cubic BiHgNaSr in F-43m, cubic (biaxially strained by -1.5% in the (001) plane) was studied in LDA (remark: doubtful: the gap is so narrow that the bands may be inverted), where its CBM effective mass equals 0.16 m_0. alpha-quartz germanium oxide in P3121, trigonal was studied in r²SCAN, where its CBM effective mass equals 0.41 m_0. Within PBEsol, rhombohedral Al5As3B3P5 in R3m, rhombohedral is found to have a CBM effective mass of 0.37 m_0. Within PBEsol, tetragonal Br4Cs2F2Pb in I4/mmm, tetragonal (at the lattice parameters of Cs2PbF2Cl4) is found to have a CBM effective mass of 0.32 m_0.